Formula  Symmetry  Theory  net magnetization [μB per atom]
BaZrV2O8  P-3m1  r²SCAN  0.00